compound & symmetry & system & theory & remark & result \\
\hline
NiAl2 & P-3m1 & -2.4% uniaxial strain along [0001] & rev-vdW-DF2 & - & density of electronic states g(E) within roughly 0.2 eV on either side of the Fermi level 0.414 states/eV per atom \\
trigonal TaWS$_{2}$Se$_{2}$ & P3m1 & - & DFT-PBE & - & density of electronic states g(E) within roughly 0.2 eV on either side of the Fermi level 0.420 states/eV per atom \\
rhombohedral Li$_{2}$NbOsS$_{6}$ & R$\bar{3}$ & - & DFT (r2SCAN) & - & density of electronic states g(E) within roughly 0.2 eV on either side of the Fermi level 0.681 states/eV per atom \\
orthorhombic copper disulphide & Pnnm & [100] axis strained uniaxially by +0.5% & revPBE & - & density of electronic states g(E) within roughly 0.2 eV on either side of the Fermi level 0.468 states/eV per atom; E$_{strain}$ 0.117 meV atom⁻¹; σ (uniaxial, tension positive) 0.430 GPa \\
cubic NbNiSi & F$\bar{4}$3m & - & DFT-PBEsol & - & density of electronic states g(E) within roughly 0.2 eV on either side of the Fermi level 0.954 states/eV per atom; Fermi-surface average of v$_{F}$ 3.062 10⁵ m/s \\
cubic Mg$_{7}$V & Fm$\bar{3}$m & - & RPBE & not the ground state & density of electronic states g(E) within roughly 0.2 eV on either side of the Fermi level 0.738 states/eV per atom; spin polarisation near the Fermi level 12.34 %; maximum local spin moment 2.426 μ_B \\
NaAu2Ag2P4 & P-3m1 & on the lattice of NaAu2Cu2P4 & DFT-PBEsol & doubtful & density of electronic states g(E) within roughly 0.2 eV on either side of the Fermi level 0.432 states/eV per atom \\
tetragonal distrontium rhodate & I4/mmm & - & vdW-DF-cx & - & density of electronic states g(E) within roughly 0.2 eV on either side of the Fermi level 0.604 states/eV per atom; spin polarisation near the Fermi level -11.14 %; maximum local spin moment 0.288 μ_B \\
orthorhombic ZrTiSi$_{2}$ & Pmc2$_{1}$ & +2.4% (001) biaxial strain & DFT-PBEsol & - & density of electronic states g(E) within roughly 0.2 eV on either side of the Fermi level 0.307 states/eV per atom; E$_{strain}$ 15.38 meV atom⁻¹; average in-plane stress (tensile positive) 6.280 GPa \\
monoclinic HfZrSiGe & Pm & +1% (001) biaxial strain & WC & - & density of electronic states g(E) within roughly 0.2 eV on either side of the Fermi level 0.308 states/eV per atom \\
orthorhombic CoNiGeSi & Pmc2$_{1}$ & [100] axis strained uniaxially by -3% & rev-vdW-DF2 & - & density of electronic states g(E) within roughly 0.2 eV on either side of the Fermi level 0.358 states/eV per atom \\
monoclinic elemental silver & C2/m & - & MS2 & - & density of electronic states g(E) within roughly 0.2 eV on either side of the Fermi level 0.271 states/eV per atom; Fermi-surface average of v$_{F}$ 13.98 10⁵ m/s \\